Computed values

r2SCAN predicts that Y3Rh4Ga2 (C2/m) has an unscreened free-carrier plasma energy ħω_p of 3.90 eV, a minimum Drude plasma frequency over polarization directions of 3.14 eV, a lowest plasmon energy of 12.51 eV, a plasmonic FOM (−Re ε/Im ε) at 633 nm of 0.08, an absorptance averaged over the solar spectrum in the opaque limit of 42 % and a luminous transmittance of a 10 nm thick film of 26 %.
r2SCAN predicts that YMo2Si2C (P4/mmm) has a ρλ along the worst axis of 15.6 ×10⁻¹⁶ Ω m².